HSE06+D3 gives C6H16O14 (P-1) (under 1 GPa pressure) a longest H–neighbour distance in the first coordination sphere of 1.004 Å and a volumetric change of -2.806 %. PBEsol predicts that Ga5FeY (P4/mmm) has a DOS near EF (about ±0.2 eV) of 0.434 states/eV per atom. HSE06 gives Ni3Tl2Se4 (Fmmm) (sheared by +2.4% between the [010] and [100] axes) a calculated minimum vertical band gap of 1.076 eV, a strain energy Es of 0.334 meV per atom and a shearing stress (τ) of 0.237 GPa. PBEsol+D3(BJ) predicts that Hg2ZnSb2 (P3m1) has a DOS near EF (about ±0.2 eV) of 0.424 states/eV per atom.